Experimentally, Mn2B (phase not stated) has a Debye temperature of 320 K (calorimetric, low-temperature specific heat).
Q: What does r²SCAN give for orthorhombic Mn2B (remark: metallic, and in good metals electrons carry most of the heat)?
A: The B/G is 1.22, the speed of sound (longitudinal) is 7.97 km/s, the shear sound velocity is 4.99 km/s, the average elastic wave velocity vm is 5.49 km/s, the Debye temp. is 782 K and the minimal lattice thermal conductivity (k_min) is 2.3 W m⁻¹ K⁻¹.

Q: What does r²SCAN give for BaTaVO6 in P3?
A: The B/G is 2.41, the speed of sound (longitudinal) is 4.95 km/s, the shear sound velocity is 2.56 km/s, the average elastic wave velocity vm is 2.86 km/s, the Debye temp. is 347 K and the minimal lattice thermal conductivity (k_min) is 0.93 W m⁻¹ K⁻¹.

Q: What does r²SCAN give for Pd2CuBi in Fm-3m (remark: metallic, and in good metals electrons carry most of the heat)?
A: The B/G is 9.44, the speed of sound (longitudinal) is 3.50 km/s, the shear sound velocity is 1.07 km/s, the average elastic wave velocity vm is 1.22 km/s, the Debye temp. is 141 K and the minimal lattice thermal conductivity (k_min) is 0.48 W m⁻¹ K⁻¹.

Task: estimate the r²SCAN result for Ni5Te4 in No. 87 (remark: metallic, and in good metals electrons carry most of the heat).
Answer: B/G 2.96, speed of sound (longitudinal) 3.59 km/s, shear sound velocity 1.73 km/s, average elastic wave velocity vm 1.95 km/s, Debye temp. 220 K and minimal lattice thermal conductivity (k_min) 0.57 W m⁻¹ K⁻¹

Q: What does r²SCAN give for ZrCoAl in No. 62 (remark: metallic, and in good metals electrons carry most of the heat)?
A: The B/G is 3.67, the speed of sound (longitudinal) is 5.67 km/s, the shear sound velocity is 2.54 km/s, the average elastic wave velocity vm is 2.86 km/s, the Debye temp. is 341 K and the minimal lattice thermal conductivity (k_min) is 0.96 W m⁻¹ K⁻¹.

Q: What does r²SCAN give for Ag2CuSbS4 in No. 121?
A: The B/G is 3.47, the speed of sound (longitudinal) is 4.16 km/s, the shear sound velocity is 1.90 km/s, the average elastic wave velocity vm is 2.14 km/s, the Debye temp. is 226 K and the minimal lattice thermal conductivity (k_min) is 0.56 W m⁻¹ K⁻¹.

Task: estimate the r²SCAN+U result for Ni5(PO4)4 in No. 2.
Answer: B/G 1.87, speed of sound (longitudinal) 5.94 km/s, shear sound velocity 3.32 km/s, average elastic wave velocity vm 3.69 km/s, Debye temp. 488 K and minimal lattice thermal conductivity (k_min) 1.4 W m⁻¹ K⁻¹

Task: estimate the r²SCAN result for Sr2Ag7In in No. 115 (remark: metallic, and in good metals electrons carry most of the heat).
Answer: B/G 4.86, speed of sound (longitudinal) 3.13 km/s, shear sound velocity 1.26 km/s, average elastic wave velocity vm 1.42 km/s, Debye temp. 148 K and minimal lattice thermal conductivity (k_min) 0.38 W m⁻¹ K⁻¹